Simulation summary

aqueous species Mo(NH3)(H2O)5³⁺, octahedral, quartet / ωB97M-V/SMD//B3LYP-D4 with no outer waters / IAO net charge q(Mo): 1.58 e / intrinsic atomic orbital charge on the ammonia ligand: 0.29 e / average IAO charge per water ligand: 0.22 e / charge of the most positive hydrogen atom in the intrinsic atomic orbital basis: 0.455 e / Mo spin population: 2.92
MoF(OH)5²⁻ ion in water solution, octahedral, triplet / ωB97M-V/SMD//B3LYP-D4 with no outer waters / IAO net charge q(Mo): 1.72 e / IAO charge on the F ligand: -0.71 e / mean IAO fragment charge per hydroxido ligand: -0.60 e / charge of the most positive hydrogen atom in the intrinsic atomic orbital basis: 0.376 e / Mo spin population: 1.84
[MoO3(C2H3O2)(C2H4O2)]⁻ anion in water, distorted octahedral, singlet, ligand bound by 3 carboxyl O, protonated at carboxyl O; ligand, in any protonation state: acetate / ωB97M-V/SMD//B3LYP-D4 with no outer waters / IAO net charge q(Mo): 1.81 e / total IAO charge on coordinated C2H4O2: -0.01 e / total IAO charge on coordinated C2H3O2: -0.58 e / average IAO charge per oxo ligand: -0.74 e / charge of the most positive hydrogen atom in the intrinsic atomic orbital basis: 0.388 e